| Crystal | Method | new Al–P bond length in the first product [Å] | Mayer bond order (MBO) of the newly formed Al–P bond in the first product | net atomic charge of Al in the first product by Hirshfeld partitioning [e] | Length of the new hydrogen–carbon bond in the second reaction product [Å] | Mayer bond order of the second product's new hydrogen–carbon bond |
|---|---|---|---|---|---|---|
| the gas-phase protolysis Al(C2H5)3 + PH3 → Al(C2H5)2(PH2) + C2H6 | ωB97X-D3(BJ) | 2.32 | 1.07 | 0.51 | 1.10 | 0.98 |